{"compound": "monoclinic chromium tin selenide (CrSnSe4)", "space_group": "C2/m", "method": "r2SCAN+rVV10", "modulus of the Cr atomic spin moment with SO coupling [μB]": 2.77, "modulus of the Se atomic spin moment with SO coupling [μB]": 0.13}
{"compound": "Co2NiIrAl4", "space_group": "R-3m", "method": "r²SCAN", "modulus of the Co atomic spin moment with SO coupling [μB]": 1.17, "modulus of the Ni atomic spin moment with SO coupling [μB]": 0.16}
{"compound": "monoclinic bismuth nickel fluoride (Bi2NiF8)", "space_group": "C2/m", "method": "r2SCAN+U+rVV10", "modulus of the Ni atomic spin moment with SO coupling [μB]": 1.75}
{"compound": "tetragonal FePdTeO6", "space_group": "P42nm", "method": "r2SCAN+U", "modulus of the Fe atomic spin moment with SO coupling [μB]": 3.95, "modulus of the Pd atomic spin moment with SO coupling [μB]": 0.51, "net spin moment with SOC [μB per formula unit]": 4.00}
{"compound": "monoclinic EuSb2F12", "space_group": "C2", "method": "r2SCAN+rVV10", "modulus of the Eu atomic spin moment with SO coupling [μB]": 6.64, "net spin moment with SOC [μB per formula unit]": 6.93}
{"compound": "Sr3CoIrO6", "space_group": "R-3c", "method": "r²SCAN", "modulus of the Co atomic spin moment with SO coupling [μB]": 2.62, "net spin moment with SOC [μB per formula unit]": 3.77}
{"compound": "tetragonal intermetallic Ta2Ru", "space_group": "I4/mmm", "method": "r²SCAN", "modulus of the Ru atomic spin moment with SO coupling [μB]": 0.23, "net spin moment with SOC [μB per formula unit]": 0.21}
{"compound": "rhombohedral nickel platinum fluoride (NiPtF2)", "space_group": "R-3m", "method": "r2SCAN+rVV10", "modulus of the Ni atomic spin moment with SO coupling [μB]": 1.67, "modulus of the Pt atomic spin moment with SO coupling [μB]": 0.40, "net spin moment with SOC [μB per formula unit]": 2.40}
{"compound": "tetragonal EuYbH2I2", "space_group": "P4mm", "method": "r2SCAN+rVV10", "modulus of the Eu atomic spin moment with SO coupling [μB]": 6.65, "net spin moment with SOC [μB per formula unit]": 6.97}
{"compound": "monoclinic In2NpBr4F2", "space_group": "C2/m", "method": "r2SCAN+rVV10", "modulus of the Np atomic spin moment with SO coupling [μB]": 2.41, "net spin moment with SOC [μB per formula unit]": 2.88}
{"compound": "MnIBr4", "space_group": "C2/c", "method": "r2SCAN+U+rVV10", "modulus of the Mn atomic spin moment with SO coupling [μB]": 4.33, "modulus of the I atomic spin moment with SO coupling [μB]": 0.15, "net spin moment with SOC [μB per formula unit]": 4.11}
{"compound": "trigonal MnTe2 (manganese ditelluride)", "space_group": "P-3m1", "method": "r2SCAN+rVV10", "modulus of the Mn atomic spin moment with SO coupling [μB]": 3.68, "modulus of the Te atomic spin moment with SO coupling [μB]": 0.20, "net spin moment with SOC [μB per formula unit]": 3.20}
{"compound": "YPuBr5", "space_group": "P21/m", "method": "r2SCAN+rVV10", "modulus of the Pu atomic spin moment with SO coupling [μB]": 5.09, "net spin moment with SOC [μB per formula unit]": 5.86}
{"compound": "orthorhombic Tl2CuCl2F2", "space_group": "Cmce", "method": "r2SCAN+rVV10", "modulus of the Cu atomic spin moment with SO coupling [μB]": 0.67}
{"compound": "monoclinic AmBr2F", "space_group": "Cm", "method": "r2SCAN+rVV10", "modulus of the Am atomic spin moment with SO coupling [μB]": 5.27}
{"compound": "Ta2NbSe2S4", "space_group": "Cm", "method": "r2SCAN+rVV10", "modulus of the Nb atomic spin moment with SO coupling [μB]": 0.51}
{"compound": "rhombohedral silver neptunium iodide (Ag2NpI6)", "space_group": "R3", "method": "r2SCAN+rVV10", "modulus of the Np atomic spin moment with SO coupling [μB]": 3.02}
{"compound": "monoclinic chromium iridium bromide (CrIrBr6)", "space_group": "C2", "method": "r2SCAN+U+rVV10", "modulus of the Cr atomic spin moment with SO coupling [μB]": 2.92, "net spin moment with SOC [μB per formula unit]": 3.00}
{"compound": "monoclinic potassium plutonium bromide (KPuBr4)", "space_group": "C2/m", "method": "r2SCAN+rVV10", "modulus of the Pu atomic spin moment with SO coupling [μB]": 4.62, "net spin moment with SOC [μB per formula unit]": 4.86}
{"compound": "rhombohedral TaSeS", "space_group": "R3m", "method": "r2SCAN+rVV10", "modulus of the Ta atomic spin moment with SO coupling [μB]": 0.28, "net spin moment with SOC [μB per formula unit]": 0.63}
{"compound": "LiMnI3", "space_group": "C2/m", "method": "r2SCAN+U+rVV10", "modulus of the Mn atomic spin moment with SO coupling [μB]": 4.50}
{"compound": "AmPd2Pt3", "space_group": "P6/mmm", "method": "r²SCAN", "modulus of the Am atomic spin moment with SO coupling [μB]": 6.02}
{"compound": "triclinic chromium molybdenum telluride (CrMoTe4)", "space_group": "P1", "method": "r2SCAN+rVV10", "modulus of the Cr atomic spin moment with SO coupling [μB]": 2.88, "net spin moment with SOC [μB per formula unit]": 0.10}
{"compound": "CsWH2Cl8", "space_group": "P-1", "method": "r2SCAN+U+rVV10", "modulus of the W atomic spin moment with SO coupling [μB]": 0.60}
{"compound": "tetragonal intermetallic MnAu4", "space_group": "I4/m", "method": "r²SCAN", "modulus of the Mn atomic spin moment with SO coupling [μB]": 4.27, "net spin moment with SOC [μB per formula unit]": 4.30}
{"compound": "monoclinic GdAtBr2", "space_group": "C2/m", "method": "r2SCAN+rVV10", "modulus of the Gd atomic spin moment with SO coupling [μB]": 6.95}
{"compound": "rhombohedral Pu2TeCl2", "space_group": "R-3m", "method": "r2SCAN+rVV10", "modulus of the Pu atomic spin moment with SO coupling [μB]": 5.06}
{"compound": "Ba3NiIr2O9", "space_group": "P63/mmc", "method": "r²SCAN", "modulus of the Ni atomic spin moment with SO coupling [μB]": 1.72, "modulus of the Ir atomic spin moment with SO coupling [μB]": 0.76, "modulus of the O atomic spin moment with SO coupling [μB]": 0.18, "net spin moment with SOC [μB per formula unit]": 5.68}
{"compound": "cubic intermetallic ZrCoIrIn", "space_group": "F-43m", "method": "r²SCAN", "modulus of the Co atomic spin moment with SO coupling [μB]": 1.61}
{"compound": "monoclinic chromium vanadium telluride (CrV2Te6)", "space_group": "C2/m", "method": "r2SCAN+rVV10", "modulus of the Cr atomic spin moment with SO coupling [μB]": 2.98, "modulus of the V atomic spin moment with SO coupling [μB]": 1.61, "modulus of the Te atomic spin moment with SO coupling [μB]": 0.16, "net spin moment with SOC [μB per formula unit]": 5.26}
{"compound": "tetragonal uranium iron iridium phosphide (U2Fe3IrP4)", "space_group": "P-4m2", "method": "r²SCAN", "modulus of the U atomic spin moment with SO coupling [μB]": 1.45}
{"compound": "PdTiTe4", "space_group": "P2/m", "method": "r2SCAN+rVV10", "modulus of the Ti atomic spin moment with SO coupling [μB]": 0.21, "net spin moment with SOC [μB per formula unit]": 0.32}